monoclinic Ra$_{2}$UO$_{2}$(PO$_{4}$)$_{2}$ [C2/m] by r2SCAN shifted to the HSE06 gap -> b-axis refractive index at 589 nm 1.71, n(589 nm) nearly ⊥ bc 1.72, refractive index (589 nm, 8° from c) 1.78
trigonal ordered Mg$_{3.5}$Zn$_{0.5}$Pd [P3m1] by DFT-r2SCAN -> hyperbolic window width 0.00 eV, average interband contribution to Im(ε) in the 800–2500 nm range 41
monoclinic Yb$_{5}$Pt$_{2}$ [C2/c] by DFT-r2SCAN (remark: metallic, and in good metals electrons carry most of the heat) -> B/G ratio 2.18, speed of longitudinal sound waves 2.68 km/s, shear-wave speed c$_{s}$ 1.43 km/s, average sound velocity 1.60 km/s, θ$_{Debye}$ 159 K, minimum phonon thermal conductivity 0.34 W m⁻¹ K⁻¹
monoclinic C$_{15}$H$_{17}$NO$_{3}$ [P2$_{1}$] by r2SCAN+rVV10 -> n(N 2p) per atom summed over filled states 3.2, mean energy of the filled nitrogen 2p states measured from the valence band edge -3.58 eV
tetragonal K$_{3}$Zn$_{2}$Cl$_{2}$F$_{5}$ [I4/mmm] by r2SCAN shifted to the HSE06 gap -> ordinary refractive index at 589 nm 1.57, refractive index at 589 nm for light polarized along c 1.61
monoclinic MgMnGa [P2$_{1}$/m] by DFT-r2SCAN -> fractional change in magnetic moment per fractional change in volume 0.59, bulk modulus under hydrostatic loading 52.3 GPa
monoclinic CsTlAgI$_{3}$ [P2$_{1}$/m] by r2SCAN+rVV10 -> ΔE$_{f}$ -0.91 eV/atom
Tm3Ir4Ge13 [Pm-3n] by DFT-r2SCAN -> mean Bader charge on thulium atoms 1.70 e, mean Bader charge on iridium atoms -1.20 e, mean Bader charge on germanium atoms -0.02 e
tetragonal Na$_{4}$SbI [I4$_{1}$/amd], 121Sb Mössbauer spectrum by r2SCAN+rVV10 -> isomer shift at Sb nuclei (InSb standard) 1.39 mm/s, eQV_zz(Sb) 1.22 mm/s, EFG V$_{zz}$ (Sb) -2.79 ×10²¹ V/m², asymmetry parameter η of the Sb EFG tensor 0.00
monoclinic C$_{12}$H$_{6}$O$_{4}$S$_{2}$ [P2$_{1}$/c] by r2SCAN+rVV10 -> splitting of the top two valence bands 0.00 eV
rhombohedral GeAs$_{2}$Se$_{4}$ [R$\bar{3}$m] by r2SCAN+rVV10 -> n(Se 4p) per atom summed over filled states 4.3, mean energy of the filled selenium 4p states measured from the valence band edge -3.22 eV
tetragonal Hg$_{2}$AuAlSe$_{4}$ [I$\bar{4}$2m] by r2SCAN+rVV10 -> NN Al–Se separation 2.40 Å, NN Au–Se separation 2.61 Å, NN Hg–Se separation 2.66 Å
orthorhombic La$_{6}$Au$_{5}$Ga [Immm] by DFT-r2SCAN -> Drude plasma frequency 3.60 eV, Fermi-surface rms average of v$_{F}$ 4.28 ×10⁵ m/s, figure of merit ρ$_{0λ}$ 17.7 ×10⁻¹⁶ Ω m², minimum unscreened plasma frequency 3.44 eV, plasma frequency along the direction where it is highest 3.87 eV, product of bulk resistivity and mean free path (ρ$_{0λ}$) along the optimal axis 15.4 ×10⁻¹⁶ Ω m²
monoclinic Ga$_{2}$Ti$_{2}$O$_{7}$ [P2$_{1}$/c] by DFT-r2SCAN -> electron band mass 4.30 m_0
monoclinic Sr$_{6}$SbAs$_{2}$P [P2$_{1}$/c] by DFT-HSE06 -> calculated energy gap 1.46 eV
tetragonal MgRh$_{4}$Zn$_{2}$Ga [P4/mmm] by DFT-r2SCAN -> imaginary part of the interband dielectric function at 3 eV 11, imaginary part of the interband dielectric function at 5 eV 4.7
Ba2Bi3 [P4/mbm] by r2SCAN+rVV10 -> ρλ figure of merit along the worst transport axis 35.2 ×10⁻¹⁶ Ω m²
hexagonal CsBa(CO$_{3}$)F [P$\bar{6}$m2] by DFT-r2SCAN -> splitting of the top two valence bands 1.01 eV
monoclinic CaY$_{5}$Sb$_{6}$ [C2/m] by r2SCAN+rVV10 -> calculated electronic band gap E$_{g}$ with SOC included 0.00 eV
orthorhombic CaMg$_{2}$CrN$_{4}$ [Pmn2$_{1}$] by DFT-r2SCAN -> size of the Mg NMR quadrupolar coupling C$_{Q}$ 3.77 MHz, frequency of the uppermost Mg NQR line 1.04 MHz, EFG V$_{zz}$ (Cr) -1.96 ×10²¹ V/m², asymmetry parameter η of the Cr EFG tensor 0.58, size of the Cr NMR quadrupolar coupling C$_{Q}$ 7.10 MHz, frequency of the uppermost Cr NQR line 3.75 MHz
Sr2CrUO6 [P21/c] by DFT-HSE06 -> max. abs. magnetic moment per Cr atom (within atomic spheres) 2.47 μB, max. abs. magnetic moment per U atom (within atomic spheres) 0.86 μB
cubic LiRa$_{2}$AtO$_{6}$ [Fm$\bar{3}$m] by DFT-HSE06 -> calculated direct gap E$_{g}$^dir 2.35 eV, calculated electronic band gap E$_{g}$ with SOC included 2.39 eV, calculated spin-orbit-corrected direct band-gap energy 2.39 eV
rubidium mercury uranium bromide Rb2Hg2UBr6 [C2/m] by r2SCAN+rVV10 -> EFG V$_{zz}$ (Rb) 1.85 ×10²¹ V/m², asymmetry parameter η of the Rb EFG tensor 0.38, size of the Rb NMR quadrupolar coupling C$_{Q}$ 5.98 MHz, frequency of the uppermost Rb NQR line 3.06 MHz
ScBa2TeO6 [Fm-3m] by DFT-r2SCAN -> n(Ba 5p) per atom summed over filled states 5.9, normalized first moment of the occupied Ba 5p projected density of states about E$_{F}$ -13.15 eV, n(Sc 3d) per atom summed over filled states 1.2, normalized first moment of the occupied Sc 3d projected density of states about E$_{F}$ -4.93 eV, n(Te 5s) per atom summed over filled states 1.2, normalized first moment of the occupied Te 5s projected density of states about E$_{F}$ -10.00 eV
rhombohedral Cu$_{3}$TaTe$_{3}$S [R3m] by DFT-HSE06 -> calculated energy gap 1.67 eV
Zr2NbZn [P4/mmm] by DFT-r2SCAN -> imaginary part of the interband dielectric function at 0.5 eV 62, imaginary part of the interband dielectric function at 0.75 eV 54, imaginary part of the interband dielectric function at 1 eV 39, imaginary part of the interband dielectric function at 1.25 eV 28, imaginary part of the interband dielectric function at 1.5 eV 18, imaginary part of the interband dielectric function at 2 eV 18
rhombohedral Ca$_{4}$Ag$_{2}$ZnGa [R$\bar{3}$m] by DFT-r2SCAN -> unscreened free-carrier plasma energy ħω_p 4.56 eV, smallest principal Drude plasma energy ħω_p 4.44 eV, lowest plasmon energy ħω_pl 7.28 eV, −Re(ε)/Im(ε) at a wavelength of 633 nm 1.3, percentage of solar radiation absorbed by an opaque slab 30 %, luminous transmittance of a 10 nm thick film 56 %
tetragonal La$_{8}$RuAu$_{5}$ [I$\bar{4}$] by DFT-r2SCAN -> average Bader volume of La 24.7 Å³, average Bader volume of Ru 30.1 Å³, average Bader volume of Au 35.3 Å³
triclinic C$_{8}$H$_{9}$ClN$_{4}$O [P$\bar{1}$] by r2SCAN+rVV10 -> splitting of the top two valence bands 0.08 eV
tetragonal La$_{5}$AgS$_{8}$ [I$\bar{4}$] by DFT-r2SCAN -> stiffness matrix element C$_{16}$ -8.5 GPa
rubidium thallium uranium iodide RbTl2UI8 [P-1] by r2SCAN+U -> largest local spin moment inside an integration sphere 1.61 μB
triclinic Tl$_{2}$AsHSe$_{4}$ [P1] by r2SCAN+rVV10 -> average Bader volume of Tl 30.4 Å³, average Bader volume of As 18.3 Å³, average Bader volume of H 6.2 Å³, average Bader volume of Se 30.7 Å³